DFT results

[rev-vdW-DF2] the reaction CF2* → CF* + F* on Ru(0001): F-C distance in the transition state (breaking bond) = 1.75 Å, magnitude of the transition state's imaginary frequency (rigid slab) = 301 cm-1, net Bader charge on the adsorbate in the transition state = -0.69 e, zero-point correction to the forward barrier = -0.03 eV
[rev-vdW-DF2] surface reaction CF4_ads → CF3_ads + F_ads on single-crystal Cu(111): F-C distance in the transition state (breaking bond) = 2.14 Å, magnitude of the transition state's imaginary frequency (rigid slab) = 216 cm-1, net Bader charge on the adsorbate in the transition state = -0.53 e, zero-point correction to the forward barrier = -0.10 eV